Calculated properties

tetragonal ordered BeS0.5Se0.5 (P-4m2), P = 1.5 GPa by PET-OMat-S+D3(BJ) (machine-learned potential) => lowest optical-branch frequency at the BZ center (negative for an imaginary mode) 181.4 1/cm
tetragonal Sc2HfCu (P4/mmm), [001] axis strained uniaxially by -1% by BEEF-vdW => lowest optical-branch frequency at the BZ center (negative for an imaginary mode) 102.2 1/cm
W3VCN (Imm2) by PET-MAD-S 1.6 (machine-learned potential) => lowest optical-branch frequency at the BZ center (negative for an imaginary mode) 96.50 1/cm
monoclinic K2CdBr2Cl2 (C2/m) by r2SCAN => lowest optical-branch frequency at the BZ center (negative for an imaginary mode) 51.99 1/cm
rhombohedral Sn3S3Se2Te (R3) by optB88-vdW => lowest optical-branch frequency at the BZ center (negative for an imaginary mode) 56.25 1/cm
tetragonal RbMg4SbBi2 (P4/mmm), in the unit cell of CsMg4SbBi2 by PBEsol => lowest optical-branch frequency at the BZ center (negative for an imaginary mode) 39.65 1/cm
trigonal Ta2NbTi3C3 (P3m1) by PBEsol => lowest optical-branch frequency at the BZ center (negative for an imaginary mode) -73.32 1/cm
monoclinic ordered Cs0.5Rb0.5SnF3 (Pm), in the unit cell of CsRbGe2F6 by r2SCAN => lowest optical-branch frequency at the BZ center (negative for an imaginary mode) 38.76 1/cm
PbFCl-type GdOCl by SevenNet-0 (machine-learned potential) => lowest optical-branch frequency at the BZ center (negative for an imaginary mode) -180.4 1/cm
cubic In4P3Bi (P-43m), in the unit cell of In4As3Bi by PBEsol+D3 => lowest optical-branch frequency at the BZ center (negative for an imaginary mode) 46.93 1/cm
monoclinic Ag2HgGaF6 (C2/m) by PBEsol => lowest optical-branch frequency at the BZ center (negative for an imaginary mode) 36.39 1/cm
trigonal Na3ClBr2 (P-3m1), P = 0.5 GPa by r2SCAN => lowest optical-branch frequency at the BZ center (negative for an imaginary mode) 67.06 1/cm, one-third of the trace of the high-frequency dielectric tensor 2.645, polarization-averaged long-wavelength refractive index 1.626, Δn (ne − no) -0.004